Neutral Ga on the Ir site (4-fold site) in Ca2Ir3ZnGa4 in P-4m2, tetragonal (30-atom cell, from the pure elements) was studied in PET-OMat-S (machine-learned potential), where its formation enthalpy equals 0.33 eV. Within MS-B86bl, the (10-10) facet of Y3NiGa3Si2 in P-62m, hexagonal (17.6 Å film) (remark: doubtful: it includes the strain energy of another functional's geometry) is found to have a surface energy per unit area of 1.04 J/m2.